We ran LDA on the neutral tellurium vacancy (V_Te) in MoWS3Te [P3m1, trigonal] (24-atom cell, from the pure elements) (remark: doubtful: it includes the strain energy of another functional's geometry) and found that its formation energy is 1.78 eV.
We ran rev-vdW-DF2 on a neutral native silicon interstitial (Si_i) in SiGe [R3m, rhombohedral] (under +0.5% of biaxial strain in the (0001) plane ({111} on the underlying cubic axes), 32-atom cell, Si-rich) (remark: doubtful: it includes the strain energy of another functional's geometry) and found that its formation energy is 3.82 eV.
When the neutral selenium vacancy (V_Se) (next to 3 W) in TiWSe4 [P-6m2, hexagonal] (24-atom cell, from the pure elements) is calculated with PBEsol (remark: doubtful: it includes the strain energy of another functional's geometry), the formation energy is 3.62 eV.
When a neutral yttrium-on-scandium antisite (Y_Sc) in AlYGaScN4 [Pm, monoclinic] (32-atom cell, from the pure elements) is calculated with r²SCAN+D3(BJ)-ATM (remark: doubtful: it includes the strain energy of another functional's geometry), the formation energy is 0.44 eV.